Computed values

In$_{2}$TeSe in R3m, atomically thin sheet, 3-layer / PBE+D3(BJ) (remark: doubtful) / ionisation energy: 4.83 eV